Calculated properties

According to HSE06 with spin-orbit coupling where it matters, over all directions, PtGeS (Pca21) (carriers: electrons) has a conduction-band effective mass of 0.26 m₀.

At the HSE06 with spin-orbit coupling where it matters, over all directions level, HgGa₂Si₆Se₂ (R3̄m) (carriers: electrons) shows a conduction-band effective mass of 0.33 m₀.